First-principles data

A surface W atom (bonded to 10 W, and to Ti of the adsorbate; level with the adsorbate-free surface's top heavy atom) beside the adsorbed product of the step TiCl4 → TiCl3* + Cl* on bare W(110) (coverage 0.88 per nm²) was studied in r2SCAN+rVV10 (remark: the product may have lower forms), where its length of the shortest tungsten–tungsten bond equals 2.67 Å, its longest W-W bond distance equals 3.24 Å and its bond length between surface W and adsorbate Ti equals 2.64 Å.
A Zn atom (bonded to 6 O; to 4 O without the defect; 3.80 Å from the defect) at interstitial H (charge -1; as a hydroxyl; nearest metals Zn at 2.3 Å, In at 2.4 Å, Zn at 2.5 Å, Zn at 2.6 Å and In at 3.1 Å) in amorphous In-Zn oxide (In:Zn = 1:2) was studied in DFT-r2SCAN (remark: such values missed their lab check; a learned potential made the glass; it may ionize in a larger cell; metals trap two of the electrons, and in HSE06 such forms are almost never as stable as charge +1; includes a lasting rearrangement of the glass), where its electric quadrupole interaction constant C_Q(⁶⁷Zn) equals -15.6 MHz and its electric-field-gradient (EFG) asymmetry η equals 0.75.
Within r2SCAN ΔSCF, Mg substituting for In paired with Se substituting for P in InP (charge 0, atom: In with 3 P at 2.54 Å and 1 Se at 2.70 Å, 2.7 Å from the defect) (remark: such values missed their lab check, which had only other elements; one k-point can split like atoms by about 0.3 eV) is found to have a binding-energy shift of the In 3d photoemission peak from its position in the defect-free material of 0.31 eV, an initial-state In 3d binding-energy shift with respect to the pristine crystal of 0.27 eV and a core-hole screening component of the indium 3d XPS chemical shift vs. the defect-free crystal of 0.04 eV.
Within LAK ΔSCF on r2SCAN geometries, a Zn atom (neighbours O at 1.94, 2.03 and 2.05 Å; H at 1.64 Å; nearest metal Ga at 3.15 Å; 1.64 Å from the defect) at interstitial H (charge -1; as H on metal; nearest metals Zn at 1.6 Å, Ga at 1.9 Å, Ga at 3.0 Å, Ga at 3.1 Å and Ga at 3.2 Å) in non-crystalline In–Ga–Zn oxide with [In]:[Ga]:[Zn] = 1:2:1 (remark: not checked against measurements; a learned potential made the glass; usually not the lowest form at this charge; without the cell's charged background, about 0.2 eV higher per unit of positive charge) is found to have a Zn 2p XPS binding energy shift vs. the mean over Zn atoms in the defect-free film of -0.15 eV.